Simulation summary

Q: What does DFT (r2SCAN) give for Cr substituting for Nb (5-fold site) in γ-Nb4N3 (I4/mmm) (1 in 20)?
A: The substitutional energy is 1.16 eV.